Computed values

alpha-germanium, substitutional Sb impurity next to an interstitial O atom (Sb$_\text{Ge}$–O$_\text{i}$), defect charge +1, lattice constants taken from experiment by r2SCAN → q$_{Bader}$(Ge) for one atom 4.8 Å from the defect center 0.01 e, q$_{Bader}$(Ge) for one atom 5.0 Å from the defect center -0.03 e, q$_{Bader}$(Ge) for one atom 5.4 Å from the defect center 0.01 e
dimerized (100) surface of Si$_{0.5}$Ge$_{0.5}$ with (2×1) periodicity and one chlorine atom adsorbed on each dimer atom, surface Ge atom (bonded to Cl, Si and Ge, and to C of the adsorbate; 2.0 Å below the adsorbate-free surface's top heavy atom) beside reacted C2H4 (inserted into a surface Ge-Si bond), coverage = 0.82/nm2 by r2SCAN on r2SCAN+rVV10 geometries (remark: one random arrangement of the alloy; other products may be lower) → ground-state Bader charge of Ge 0.67 e, net Bader charge of the core-ionized germanium atom, core-hole charge included 0.36 e
rutile GeO2 (space group P42/mnm), Sb on Ge's site next to a vacancy of O, charge +1, atom: Ge with 5 O at 1.80 to 1.90 Å, 2.1 Å from the defect by r2SCAN (remark: the vacancy's electrons may be shared out unevenly) → ground-state Bader charge of Ge 2.40 e, Ge Bader charge variation ΔQ with respect to the perfect lattice -0.18 e